## CoLaGe₃ in I4mm, #107
LDA (VWN) results
DOS within ~0.2 eV of EF: 0.376 states/eV per atom

## CuO (cupric oxide) in Cmce, #64, started as Cmce
DFT-LDA results
DOS within ~0.2 eV of EF: 0.784 states/eV per atom

## CdAlCu₂Y in I4mm, #107, at 5 GPa
r2SCAN meta-GGA results
DOS within ~0.2 eV of EF: 0.564 states/eV per atom

## Ti3CoPd2Ge3 in Amm2, +1% biaxial strain in the (001) plane, other dimensions held
r2SCAN+rVV10 results
DOS within ~0.2 eV of EF: 0.763 states/eV per atom

## Mo2P in I4/mcm
HSE06 hybrid DFT results
DOS within ~0.2 eV of EF: 0.480 states/eV per atom

## Mn₂TiP₂ in I4/mmm, #139
BLYP results
DOS within ~0.2 eV of EF: 0.924 states/eV per atom

## Pd₆TiSc in P4/mmm, #123
TPSS results
remark: doubtful
DOS within ~0.2 eV of EF: 0.534 states/eV per atom

## Mn₂C in I4/mcm, #140
r2SCAN meta-GGA results
DOS within ~0.2 eV of EF: 0.561 states/eV per atom
spin polarization ratio near the Fermi energy: 16.81 %
largest atomic spin magnetic moment: 2.734 μB

## PtSnNbS₆ in R3, #146
HISS+SOC results
DOS within ~0.2 eV of EF: 0.283 states/eV per atom

## Ni₄Pt₃Fe in Immm, #71
r2SCAN meta-GGA results
DOS within ~0.2 eV of EF: 0.821 states/eV per atom
spin polarization ratio near the Fermi energy: -72.78 %
largest atomic spin magnetic moment: 3.364 μB

## WMo5N3 in P3m1
r2SCAN+SOC results
DOS within ~0.2 eV of EF: 0.523 states/eV per atom

## Cu₃Ag₂Ru in P3m1, #156, +2.4% biaxial strain in the (0001) plane, other dimensions held
r2SCAN-L results
DOS within ~0.2 eV of EF: 0.535 states/eV per atom
spin polarization ratio near the Fermi energy: 0.65 %

## Mo₂V₇ in C2/m, #12
WC results
DOS within ~0.2 eV of EF: 1.376 states/eV per atom

## Sc4FePd in P4/mmm
PBEsol+SOC results
DOS within ~0.2 eV of EF: 0.868 states/eV per atom

## Pb₂CdBeAs₄ in I4̄, #82, -1.2% uniaxial strain along [110]
r2SCAN meta-GGA results
DOS within ~0.2 eV of EF: 0.057 states/eV per atom
ΔE vs. the undeformed cell: 0.939 meV atom⁻¹
axial stress under uniaxial loading (tensile positive): -0.914 GPa

## ScTa4Fe5 in P4/mmm
optB88-vdW+SOC results
DOS within ~0.2 eV of EF: 0.756 states/eV per atom
largest atomic spin magnetic moment: 1.097 μB
maximum absolute local orbital moment: 0.039 μB

## NiNb2Se6 in C2/m
HSE06 hybrid DFT results
DOS within ~0.2 eV of EF: 0.143 states/eV per atom

## Mn4N in Pm-3m, +1.6% uniaxial strain along [111], other dimensions held
HSE06 hybrid DFT results
DOS within ~0.2 eV of EF: 0.518 states/eV per atom
spin polarization ratio near the Fermi energy: -80.20 %
largest atomic spin magnetic moment: 4.179 μB
lab value: unstrained Mn4N (perovskite type, Pm-3m): ordered moment 0.9 μB (for Mn, Mn(f) site, antiparallel to Mn(e))

## SnRh₂Ba in R3̄m, #166
HSE06 hybrid DFT results
DOS within ~0.2 eV of EF: 0.351 states/eV per atom
⟨vF⟩: 6.266 10⁵ m/s

## GaIrCaSrO₆ in Cm, #8, +1% uniaxial strain along [001]
r2SCAN meta-GGA results
remark: doubtful: two programs disagree under PBEsol
DOS within ~0.2 eV of EF: 0.350 states/eV per atom
spin polarization ratio near the Fermi energy: -97.59 %

## hcp lutetium, +1.5% uniaxial strain along [11-20], other dimensions held
r2SCAN+rVV10 results
DOS within ~0.2 eV of EF: 1.654 states/eV per atom
⟨vF⟩: 3.027 10⁵ m/s

## MgZnSSe in P2/m, at 9 GPa
vdW-DF-cx results
DOS within ~0.2 eV of EF: 0.163 states/eV per atom

## Co₆LaAs₂ in P4/mmm, #123
r2SCAN meta-GGA results
DOS within ~0.2 eV of EF: 0.783 states/eV per atom
spin polarization ratio near the Fermi energy: -54.27 %
largest atomic spin magnetic moment: 2.244 μB

## Mo₂Ta in Fd3̄m, #227
DFT (PBEsol) results
DOS within ~0.2 eV of EF: 1.077 states/eV per atom
GH: 56.78 GPa
E_Hill: 158.4 GPa
single-crystal elastic constant C11: 305.2 GPa
single-crystal elastic constant C12: 222.6 GPa
single-crystal elastic constant C44: 70.27 GPa

## MAX-phase GaTa₂C
GAM results
DOS within ~0.2 eV of EF: 0.344 states/eV per atom

## A15 IrNb₃
DFT-LDA results
DOS within ~0.2 eV of EF: 0.683 states/eV per atom

## UCoAl in P-62m, +1.5% biaxial strain in the (0001) plane
DFT (PBEsol) results
remark: doubtful
DOS within ~0.2 eV of EF: 1.475 states/eV per atom
largest atomic spin magnetic moment: 1.026 μB
ΔE vs. the undeformed cell: 3.953 meV atom⁻¹

## Pd₃ZrGe₂Si₂ in Pm, #6, on the lattice of ZrCo3Ge2Si2
DFT (PBEsol) results
DOS within ~0.2 eV of EF: 0.314 states/eV per atom
GH: 42.09 GPa
E_Hill: 119.8 GPa
Poisson's ratio from the Hill-averaged bulk and shear moduli: 0.422
polycrystalline longitudinal sound velocity: 5.761 km s⁻¹
transverse sound velocity vt of the polycrystalline aggregate: 2.110 km s⁻¹

## Al₂Ni₂PtCu in Amm2, #38, -1.6% uniaxial strain along [001]
HSE06 hybrid DFT results
DOS within ~0.2 eV of EF: 0.280 states/eV per atom
ΔE vs. the undeformed cell: 1.448 meV atom⁻¹
axial stress under uniaxial loading (tensile positive): -2.290 GPa

## Ag₃Ni₄Co in P4mm, #99, +3% biaxial strain in the (100) plane
r2SCAN meta-GGA results
DOS within ~0.2 eV of EF: 0.833 states/eV per atom
spin polarization ratio near the Fermi energy: -63.93 %
largest atomic spin magnetic moment: 2.045 μB

## Pd₃Co₂Fe₂ in R3m, #160, +0.8% biaxial strain in the (0001) plane
DFT (PBEsol) results
DOS within ~0.2 eV of EF: 1.089 states/eV per atom
spin polarization ratio near the Fermi energy: -65.53 %
largest atomic spin magnetic moment: 2.850 μB
ΔE vs. the undeformed cell: 1.037 meV atom⁻¹
avg. in-plane stress (+ = tension): 1.719 GPa

## NiHf₂Si₂ in C2/m, #12
DFT (PBEsol) results
DOS within ~0.2 eV of EF: 0.545 states/eV per atom
GH: 90.03 GPa
E_Hill: 230.8 GPa
Poisson's ratio from the Hill-averaged bulk and shear moduli: 0.282
polycrystalline longitudinal sound velocity: 5.371 km s⁻¹
transverse sound velocity vt of the polycrystalline aggregate: 2.961 km s⁻¹